Simulation summary

uncovered (0001) face of ruthenium, surface Ru atom (bonded to 9 Ru, and to C and O of the adsorbate; 0.1 Å above the adsorbate-free surface's top heavy atom) beside intact adsorbed butanal, at a coverage of 0.99/nm²
functional: r2SCAN on r2SCAN+rVV10 geometries
Bader charge of Ru (ground state): 0.13 e
Bader charge of Ru (with the core hole, counting its charge): -0.16 e